According to MACE-MPA-0 (machine-learned potential), tetragonal Zr5C2N3 in I4/mmm has a volume of 12.6 A^3/atom.